DFT results

Formula  Case  Functional  Remark  Core-level In 3d5/2 binding-energy shift (relative to the substrate's own line) [eV]
amorphous InGaZnO4 with 6.9 OH per nm²  surface In atom (bonded to 4 O, and to 2 F of the adsorbate; 1.2 Å below the adsorbate-free surface's top heavy atom) beside reacted ClF3 (split into ClF2O (with O from the slab, on In) and F (on In)), coverage 0.86 per nm²  PBEsol ΔSCF on r2SCAN+rVV10 geometries  its lab check passed, but had no case like this; one small patch, and a learned potential made the glass; the surface is metastable, as it has a lower form; other products may be lower  0.33
hydroxylated bixbyite In2O3(111) substrate with 3.4 × 10¹⁴ bridging OH groups/cm²  surface In atom (bonded to 5 O; 1.5 Å below the adsorbate-free surface's top heavy atom) beside the adsorbed product of the step O-H* + Hf(NMe2)4 → O-Hf(NMe2)3* + HNMe2, adsorbate coverage of 0.56 per nm²  HSE06 ΔSCF on r2SCAN+rVV10 geometries  its lab check passed, but had no case like this; the product may have lower forms; less sure, as electrons probably drifted into a level that the hole pulls down  0.55